Simulation summary

| Formula | Symmetry | Theory | Result |
|---|---|---|---|
| Zn₂Pb₂SSe₃ | P3m1 | PBEsol | computed Eg 0.8 eV |
| C₆Al₂Cl₁₀N₂Se₄ | P1̄ | rVV10 | incompressibility 14 GPa |